formula	symmetry	functional	remark	formation energy [eV/atom]
Ni2Ga2Sn	P-3m1	PET-OMat-S (machine-learned potential)	-	-0.26
AlPS2Se2	C2	WC	-	-0.46
Sc1 Zr2	I4/mmm	HSE06 hybrid DFT	doubtful: it includes the strain energy of another functional's geometry	0.09
Li2 Mg1 Se4 Sn1	I-4	r2SCAN meta-GGA	-	-1.10
Cd4 N6 Nb1 Ta1	C2	DFT (PBEsol)	-	-0.24
BaCa3O4	P63/mmc	PBEsol+D3(BJ)	doubtful: it includes the strain energy of another functional's geometry	-3.01
AlNbO4	Cmmm	r²SCAN+rVV10	doubtful: it includes the strain energy of another functional's geometry	-3.14
Cu2 Ga1 Lu1 S4	I-4	SCAN	doubtful: it includes the strain energy of another functional's geometry	-1.01